compound; symmetry; theory; mixing energy relative to Au2GaSn2Sb and Au2GaSn2Bi in the P-4m2 structure [meV/atom]
Au4Ga2Sn4BiSb; P-42m; DFT (PBEsol); -0.392